crystal, case, theory, remark, result
amorphous InGaZnO4 with a surface OH density of 6.9 nm⁻², "those unreacted O-H bonds that were held in place (4 per cell) around the step O-H* + TiCl4 → O-TiCl3* + HCl, simulation cell of 1.2 nm²", finite-field PBEsol, "not checked against measurements; one small patch, and a learned potential made the glass; each bond is taken as a local mode", "summed infrared intensity of their stretches (before the step, field normal to the surface) 59 km/mol"
α-cristobalite SiO2(101) slab bearing 4.9 single silanols (≡Si-OH) per square nanometer of surface, "those unreacted O-H bonds that were held in place (4 per cell) around the step O-HfBr3* + NH3 → O-HfBr2(NH2)* + HBr (earlier: HfBr4 binds at O-H and loses Br as HBr), simulation cell of 1.6 nm²", finite-field PBEsol, not checked against measurements; another conformer than in r2SCAN+rVV10; the product may have lower forms; each bond is taken as a local mode, "summed infrared intensity of their stretches (after the step, field normal to the surface) 131 km/mol"
"HfO2(-111) (monoclinic, hydroxylated, terminal OH 2.3/nm², bridging OH 2.3/nm²)", "those unreacted O-H bonds that were held in place (4 per cell) around the step O-H* + GaEt3 → O-GaEt2* + C2H6, simulation cell of 1.3 nm²", finite-field PBEsol, not checked against measurements; the product may have lower forms; each bond is taken as a local mode, "summed infrared intensity of their stretches (after the step, field normal to the surface) 73 km/mol"